DFT results

HSE06 gives wurtzite AlN doped with B (16.7% of all cation sites), with the dopants filling adjacent c-planes in sequence (stress-free, Al40B8N48 cell) a low-frequency dielectric constant for E ⊥ c, clamped cell of 8.35 and a static relative permittivity εr along c at constant strain of 9.40.

PBEsol predicts that (Ca, Si)-codoped w-GaN with Ca on 8.33% and Si on 8.33% of cation sites ((0001) film at +2% biaxial strain, one quasi-random Ga40Ca4Si4N48 cell) (remark: not checked against measurements) has a low-frequency dielectric constant for E ⊥ c, clamped cell of 11.54 and a static relative permittivity εr along c at constant strain of 11.97.

LDA gives wurtzite AlN with Zn on 4.17% of the cation sites and Hf on 4.17% of the cation sites (stress-free, one quasi-random Al44Zn2Hf2N48 cell) a low-frequency dielectric constant for E ⊥ c, clamped cell of 8.44 and a static relative permittivity εr along c at constant strain of 10.25.

HSE06 gives wurtzite Ga0.75Sc0.25N with Lu on 12.5% of the cation sites (stress-free, one quasi-random Ga30Sc12Lu6N48 cell) (remark: not checked against measurements) a low-frequency dielectric constant for E ⊥ c, clamped cell of 10.36 and a static relative permittivity εr along c at constant strain of 13.87.

LDA predicts that wz-Al₀.₇₅Sc₀.₂₅N with O impurities on 12.5% of anion lattice sites, compensated by vacancies on 4.17% of cation lattice sites (stress-free, one quasi-random Al34Sc12N42O6 cell) has a low-frequency dielectric constant for E ⊥ c, clamped cell of 9.06 and a static relative permittivity εr along c at constant strain of 12.17.

PBEsol predicts that (Ca, Zr)-codoped w-AlN with Ca on 8.33% and Zr on 8.33% of cation sites ((0001) film at 0% biaxial strain, one quasi-random Al40Ca4Zr4N48 cell) (remark: not checked against measurements) has a low-frequency dielectric constant for E ⊥ c, clamped cell of 9.57 and a static relative permittivity εr along c at constant strain of 12.11.

r²SCAN+rVV10 gives wurtzite-structure GaN with 33.3% of its cation sites occupied by Lu ((0001) film at -2% biaxial strain, one quasi-random Ga32Lu16N48 cell) (remark: not checked against measurements) a low-frequency dielectric constant for E ⊥ c, clamped cell of 10.14 and a static relative permittivity εr along c at constant strain of 11.90.

r²SCAN+rVV10 gives wurtzite-structure Al₀.₆₇Sc₀.₃₃N with 16.7% of its cation sites occupied by La ((0001) film at -2% biaxial strain, one quasi-random Al24Sc16La8N48 cell) (remark: not checked against measurements) a low-frequency dielectric constant for E ⊥ c, clamped cell of 13.71 and a static relative permittivity εr along c at constant strain of 16.08.

LDA gives wurtzite-structure Al₀.₆₇Sc₀.₃₃N with 16.7% of its cation sites occupied by Y ((0001) film at +3% biaxial strain, one quasi-random Al24Sc16Y8N48 cell) (remark: not checked against measurements; functionals disagree widely) a low-frequency dielectric constant for E ⊥ c, clamped cell of 11.80 and a static relative permittivity εr along c at constant strain of 34.88.

LDA predicts that oxygen-deficient wurtzite Zn₀.₆₇Mg₀.₃₃O (6.25% of O sites vacant, no charge compensation) (stress-free, one quasi-random Zn32Mg16O45 cell) (remark: not checked against measurements) has a low-frequency dielectric constant for E ⊥ c, clamped cell of 8.34 and a static relative permittivity εr along c at constant strain of 9.32.

r²SCAN gives (Zn, Si)-codoped w-GaN with Zn on 16.7% and Si on 16.7% of cation sites ((0001) film at 0% biaxial strain, one quasi-random Ga32Zn8Si8N48 cell) (remark: not checked against measurements) a low-frequency dielectric constant for E ⊥ c, clamped cell of 10.02 and a static relative permittivity εr along c at constant strain of 10.99.

r²SCAN+rVV10 gives wurtzite AlN alloyed with Mg at 2.08% of the metal sites and O at 2.08% of the non-metal sites (stress-free, one quasi-random Al47MgN47O cell) a low-frequency dielectric constant for E ⊥ c, clamped cell of 7.73 and a static relative permittivity εr along c at constant strain of 9.17.

r²SCAN gives wurtzite GaN with Zn on 16.7% of the cation sites and Hf on 16.7% of the cation sites ((0001) film at 0% biaxial strain, one quasi-random Ga32Zn8Hf8N48 cell) (remark: not checked against measurements) a low-frequency dielectric constant for E ⊥ c, clamped cell of 10.79 and a static relative permittivity εr along c at constant strain of 13.39.

PBEsol predicts that wurtzite AlN with Y on 16.7% of the cation sites, with the dopants confined to every second basal plane (stress-free, Al40Y8N48 cell) has a low-frequency dielectric constant for E ⊥ c, clamped cell of 9.87 and a static relative permittivity εr along c at constant strain of 11.06.

LDA predicts that wurtzite ZnO with Ca on 8.33% of the cation sites ((0001) film at 0% biaxial strain, one quasi-random Zn44Ca4O48 cell) (remark: not checked against measurements) has a low-frequency dielectric constant for E ⊥ c, clamped cell of 9.00 and a static relative permittivity εr along c at constant strain of 10.04.

HSE06 predicts that wurtzite-structure AlN with 8.33% of its cation sites occupied by Y (stress-free, one quasi-random Al44Y4N48 cell) has a low-frequency dielectric constant for E ⊥ c, clamped cell of 8.37 and a static relative permittivity εr along c at constant strain of 10.24.

HSE06 gives (Zn, Si)-codoped w-AlN with Zn on 8.33% and Si on 8.33% of cation sites (stress-free, one quasi-random Al40Zn4Si4N48 cell) a low-frequency dielectric constant for E ⊥ c, clamped cell of 8.08 and a static relative permittivity εr along c at constant strain of 9.52.

PBEsol gives wurtzite-structure AlN with 33.3% of its cation sites occupied by Sc ((0001) film at +3% biaxial strain, one quasi-random Al32Sc16N48 cell) (remark: not checked against measurements) a low-frequency dielectric constant for E ⊥ c, clamped cell of 10.44 and a static relative permittivity εr along c at constant strain of 18.51.

LDA gives wurtzite AlN with Er on 8.33% of the cation sites (stress-free, one quasi-random Al44Er4N48 cell) a low-frequency dielectric constant for E ⊥ c, clamped cell of 8.64 and a static relative permittivity εr along c at constant strain of 10.51.

r²SCAN predicts that wurtzite-structure AlN with 50% of its cation sites occupied by Sc ((0001) film at -3% biaxial strain, one quasi-random Al24Sc24N48 cell) (remark: not checked against measurements) has a low-frequency dielectric constant for E ⊥ c, clamped cell of 9.94 and a static relative permittivity εr along c at constant strain of 13.19.

HSE06 gives wurtzite-structure Al₀.₆₇Sc₀.₃₃N with 12.5% of its cation sites occupied by Y (stress-free, one quasi-random Al26Sc16Y6N48 cell) a low-frequency dielectric constant for E ⊥ c, clamped cell of 10.14 and a static relative permittivity εr along c at constant strain of 14.96.

HSE06 predicts that (Li, Y)-codoped w-ZnO with Li on 4.17% and Y on 4.17% of cation sites (stress-free, one quasi-random Zn44Li2Y2O48 cell) (remark: not checked against measurements) has a low-frequency dielectric constant for E ⊥ c, clamped cell of 8.26 and a static relative permittivity εr along c at constant strain of 9.71.

PBEsol gives wurtzite-structure ZnO with 33.3% of its cation sites occupied by Mg (stress-free, one quasi-random Zn32Mg16O48 cell) (remark: not checked against measurements) a low-frequency dielectric constant for E ⊥ c, clamped cell of 7.99 and a static relative permittivity εr along c at constant strain of 9.02.

HSE06 predicts that (Zn, Ta)-codoped w-AlN with Zn on 4.17% and Ta on 2.08% of cation sites (stress-free, one quasi-random Al45Zn2TaN48 cell) has a low-frequency dielectric constant for E ⊥ c, clamped cell of 8.04 and a static relative permittivity εr along c at constant strain of 9.68.

HSE06 gives wurtzite-structure ZnO with 25% of its cation sites occupied by Be (stress-free, one quasi-random Zn36Be12O48 cell) (remark: not checked against measurements) a low-frequency dielectric constant for E ⊥ c, clamped cell of 8.43 and a static relative permittivity εr along c at constant strain of 10.55.

PBEsol gives wurtzite-type Al₀.₇₅Sc₀.₂₅N containing Hf at 6.25% of cation sites and charge-balancing cation vacancies at 2.08% of cation sites ((0001) film at +1% biaxial strain, one quasi-random Al32Sc12Hf3N48 cell) (remark: not checked against measurements) a low-frequency dielectric constant for E ⊥ c, clamped cell of 10.16 and a static relative permittivity εr along c at constant strain of 17.09.

r²SCAN predicts that (Mg, Nb)-codoped w-GaN with Mg on 33.3% and Nb on 16.7% of cation sites (stress-free, one quasi-random Ga24Mg16Nb8N48 cell) (remark: not checked against measurements) has a low-frequency dielectric constant for E ⊥ c, clamped cell of 11.24 and a static relative permittivity εr along c at constant strain of 13.40.

LDA predicts that wurtzite AlN with O on 6.25% of the anion sites and compensating vacancies on 2.08% of the cation sites ((0001) film at +2% biaxial strain, Al47N45O3 cell) (remark: not checked against measurements) has a low-frequency dielectric constant for E ⊥ c, clamped cell of 8.16 and a static relative permittivity εr along c at constant strain of 10.35.

LDA predicts that wurtzite AlN with Y on 8.33% of the cation sites ((0001) film at +2% biaxial strain, one quasi-random Al44Y4N48 cell) (remark: not checked against measurements) has a low-frequency dielectric constant for E ⊥ c, clamped cell of 9.12 and a static relative permittivity εr along c at constant strain of 11.32.

r²SCAN+rVV10 predicts that wurtzite AlN with In on 25% of the cation sites, with the dopants filling adjacent basal planes in turn (stress-free, Al36In12N48 cell) has a low-frequency dielectric constant for E ⊥ c, clamped cell of 8.96 and a static relative permittivity εr along c at constant strain of 9.73.

r²SCAN+rVV10 predicts that wurtzite-structure GaN with 4.17% of its cation sites occupied by B ((0001) film at +1% biaxial strain, one quasi-random Ga46B2N48 cell) (remark: not checked against measurements) has a low-frequency dielectric constant for E ⊥ c, clamped cell of 10.01 and a static relative permittivity εr along c at constant strain of 10.74.

r²SCAN+rVV10 gives layer-ordered wurtzite GaN with Sc on 16.7% of cation sites, all in every second (0001) cation layer (stress-free, Ga40Sc8N48 cell) (remark: not checked against measurements) a low-frequency dielectric constant for E ⊥ c, clamped cell of 10.22 and a static relative permittivity εr along c at constant strain of 11.42.